DFT results

[r2SCAN] Al2AuTi3 (P4/mmm, No. 123): lightness (L*) = 77, a* = -1, colour coordinate b* = 0.00, C* value in CIELAB color space = 1
[r2SCAN] CaZn4 (I4/mmm): lightness (L*) = 91, a* = -3, colour coordinate b* = 9, C* value in CIELAB color space = 10
[r2SCAN] AlZn2Sc (Ama2, No. 40): lightness (L*) = 81, a* = 0.00, colour coordinate b* = 2, C* value in CIELAB color space = 2
[r2SCAN] AlVZr (P4mm, No. 99): lightness (L*) = 79, a* = 2, colour coordinate b* = 1, C* value in CIELAB color space = 2
[r2SCAN] La2Pt6InB (R-3m): lightness (L*) = 77, a* = 0.00, colour coordinate b* = 5, C* value in CIELAB color space = 5
[r2SCAN] Pt2LaB2C (I4/mmm, No. 139): lightness (L*) = 71, a* = 0.00, colour coordinate b* = 5, C* value in CIELAB color space = 5
[r2SCAN] AlZn2PdLa (Imm2, No. 44): lightness (L*) = 81, a* = -1, colour coordinate b* = 1, C* value in CIELAB color space = 2
[r2SCAN] Y2Pt6Ge (P-3m1): lightness (L*) = 77, a* = 4, colour coordinate b* = -1, C* value in CIELAB color space = 4